Crystal; Symmetry; Case; Functional; Result
silicon arsenide (SiAs); I4mm, no. 107; -; DFT (PBEsol); "lowest optical phonon frequency at Γ (imaginary shown as negative) 234.6 1/cm; basal-plane ρe-ph at 300 K 3.683 μΩ cm; c-axis electron-phonon resistivity at 300 K 25.32 μΩ cm; electron-phonon coupling strength λ 0.307; mean free path le of conduction electrons at 300 K 22.39 nm"
YCrF6; R-3; -4.5% biaxial strain in the (0001) plane, other dimensions held; DFT (PBEsol); lowest optical phonon frequency at Γ (imaginary shown as negative) 80.97 1/cm
WHfZrO6; P312; -; PET-OMat-S (machine-learned potential); lowest optical phonon frequency at Γ (imaginary shown as negative) 52.48 1/cm
wurtzite InAs; P63mc; -; DFT (LDA); lowest optical phonon frequency at Γ (imaginary shown as negative) 37.88 1/cm
PtRhW; P4/nmm, no. 129; -; DFT (PBEsol); lowest optical phonon frequency at Γ (imaginary shown as negative) 48.54 1/cm
Mo2NiSi2; P4/mbm, no. 127; -; hybrid DFT (HSE06); lowest optical phonon frequency at Γ (imaginary shown as negative) 142.7 1/cm
Cl4NaOTa; C2, no. 5; biaxial ε∥ = -1.6%, (100) plane; r²SCAN+D3(BJ); lowest optical phonon frequency at Γ (imaginary shown as negative) 41.98 1/cm
CrF6; R-3; -; DFT (LDA); lowest optical phonon frequency at Γ (imaginary shown as negative) 105.5 1/cm
Li5NBr2; Immm; +3.38% shear strain between [010] and [100]; DFT (PBEsol); lowest optical phonon frequency at Γ (imaginary shown as negative) 77.79 1/cm
Zr5Ta; P-62m; -; HISS; lowest optical phonon frequency at Γ (imaginary shown as negative) 100.1 1/cm
B4InScZr2; Cmmm, no. 65; -; hybrid DFT (HSE06); lowest optical phonon frequency at Γ (imaginary shown as negative) 28.44 1/cm
AuNi2Zn; Cmmm, no. 65; -; DFT (PBEsol); lowest optical phonon frequency at Γ (imaginary shown as negative) 60.36 1/cm
CuGeHgNaSSe3; P1, no. 1; at the lattice parameters of NaCuHgSnSSe3; DFT (r2SCAN); lowest optical phonon frequency at Γ (imaginary shown as negative) 30.09 1/cm
magnesium sesquicarbide (Mg2C3); C2/m, no. 12; biaxial ε∥ = +1.5%, (100) plane; PET-MAD-S 1.6 (machine-learned potential); lowest optical phonon frequency at Γ (imaginary shown as negative) 211.0 1/cm
Cd6S3SeTe2; C2, no. 5; +1.2% [100]/[010] shear strain; DFT (PBEsol); lowest optical phonon frequency at Γ (imaginary shown as negative) 35.43 1/cm
MgPb2S4Sn; P2/m, no. 10; -; PET-OMAD-S (machine-learned potential); lowest optical phonon frequency at Γ (imaginary shown as negative) 41.55 1/cm